First-principles data

With r²SCAN, we obtain for a V_Si(H)_4 complex in the near-interface region of HfO$_2$ on Si(001) (3.1 Å into the Si from interface 1, the upper (001) face of Si against HfO2) (remark: one site in one model; includes a wider rearrangement of the stack; its rebonding leaves an atom further out short of a bond; its depth differs with its charge; not checked against measurements) a binding energy (positive if bound) relative to 4 separate atoms of interstitial H 7.9 Å into the Si (Fermi level at the VBM of Si) of 6.07 eV.